First-principles data

At the r²SCAN level, Ge in Fd-3m (in biaxial tension in (111), equal strains in the plane, free along its normal) shows a length of the most stretched Ge–Ge bond at 10% biaxial strain of 2.645 Å, a length of the most stretched Ge–Ge bond at 12% biaxial strain of 2.685 Å, a length of the most stretched Ge–Ge bond at 14% biaxial strain of 2.724 Å, a length of the most stretched Ge–Ge bond at 16% biaxial strain of 2.765 Å, a length of the most stretched Ge–Ge bond at 18% biaxial strain of 2.806 Å and a length of the most stretched Ge–Ge bond at 20% biaxial strain of 2.849 Å.